DFT results

| compound | symmetry | system | theory | remark | result | experiment |
|---|---|---|---|---|---|---|
| NaKTe | F-43m, no. 216 | - | HSE12s | - | calculated E<sub>g</sub>^dir 2.795 eV | - |
| Ti2PdAl3 | R-3m | on the lattice of Zr2PdAl3 | MS1 | - | calculated band-gap energy 0.0 eV | - |
| BiTaO<sub>4</sub> (bismuth tantalate) | C2, no. 5 | - | HSE06 | - | density ρ 8.182 g cm⁻³; mean nearest-neighbour (NN) spacing 1.966 angstrom; a-axis lattice constant 5.759 angstrom; lattice constant c 6.141 angstrom; conventional-cell β 109.6 degrees; average distance from the Ta site to its 4 nearest neighbors 1.940 angstrom | BiTaO4 (phase not stated): density 9.149 g/cm³ (from XRD lattice parameters) |
| GeS<sub>2</sub> (germanium disulfide) | P4<sub>2</sub>/nmc, no. 137 | +1.2% shear strain between [100] and [001] | DD-RSH-CAM | - | calculated E<sub>g</sub>^dir 2.939 eV | - |
| Ta6CuSn | Pm-3 | - | PBEsol | doubtful: the average over energy may be far from the value at the Fermi level itself, and can even change the other way | DOS within ~0.2 eV of E<sub>F</sub> 1.352 states/eV per atom | - |
| Ba<sub>3</sub>InO | Pm-3m, no. 221 | +3% biaxial strain in the (001) plane, other dimensions held | r2SCAN | - | DOS within ~0.2 eV of E<sub>F</sub> 0.974 states/eV per atom; orientationally averaged unscreened plasma frequency 2.920 eV; in-plane Drude plasma frequency 2.914 eV; c-axis unscreened plasma energy 2.930 eV; direction-averaged resistivity scaling figure of merit (ρ<sub>0λ</sub>) 18.63 10⁻¹⁶ Ω m²; in-plane ρλ product 19.01 10⁻¹⁶ Ω m² | - |
| In<sub>2</sub>Ti<sub>2</sub>O<sub>7</sub> | C2/m, no. 12 | -3% biaxial strain in the (001) plane | optB88-vdW | - | E<sub>strained</sub> − E<sub>unstrained</sub> 15.54 meV/atom; mean in-plane stress (negative in compression) -6.020 GPa | - |
| Cd<sub>5</sub>ZnSe<sub>3</sub>STe<sub>2</sub> | Cm, no. 8 | - | rev-vdW-DF2 | - | calculated band-gap energy 0.2 eV | - |
| MnNi2CuN | P4/mmm | - | RPA@PBEsol | not the ground state; doubtful: it includes the strain energy of another functional's geometry | ΔE<sub>f</sub> -0.1 eV/atom | - |
| YScPt4Zn6 | Immm | - | HSE06 | - | calculated band-gap energy 0.0 eV | - |
| HgZn<sub>2</sub>SeTe<sub>2</sub> | P3m1, no. 156 | - | PBEsol | - | C<sub>44</sub> 17.81 GPa; VRH Poisson's ratio 0.327; speed of sound (longitudinal, polycrystalline) 3.380 km/s; transverse sound velocity v<sub>t</sub> of the polycrystalline aggregate 1.715 km/s; Debye temperature Θ<sub>D</sub> from the average sound velocity 188.3 K | - |
| NiCuAl<sub>2</sub> | P-6m2, no. 187 | - | HSE06 | - | C<sub>13</sub> 86.25 GPa; C<sub>33</sub> 267.2 GPa; C<sub>44</sub> 79.57 GPa; VRH Poisson's ratio 0.280; speed of sound (longitudinal, polycrystalline) 6.174 km/s; transverse sound velocity v<sub>t</sub> of the polycrystalline aggregate 3.410 km/s | - |